Computed values

With PET-OMat-S (machine-learned potential), we obtain for Sb2GaN2As (space group P3m1) a c<sub>44</sub> of 25.49 GPa, a Poisson's ratio (Hill) of 0.388, an isotropic aggregate V<sub>P</sub> of 3.850 km s⁻¹, a shear sound speed (polycrystalline) of 1.648 km s⁻¹ and a Debye temperature (elastic) of 205.9 K.